## rhombohedral In3RhCa2 [R-3m], Zr_Ca, 1 in every 8 substituted
MACE-MPA-0 (machine-learned potential) results
ΔE_sub: 0.83 eV

## monoclinic ZnCdO2 [Cm], Ga_Cd (site 4 of 4), 1 in every 8 substituted
SG4 results
ΔE_sub: -2.02 eV

## cubic YB6 [Pm-3m], Ir_Y, 1 in every 4 substituted
optB88-vdW results
remark: doubtful: it includes the strain energy of another functional's geometry
ΔE_sub: 5.03 eV

## Sc6ZrS8 [Fm-3m], Cl substituting for S (6-fold site), 1 in 32
HSE06 hybrid DFT results
remark: doubtful
ΔE_sub: 1.47 eV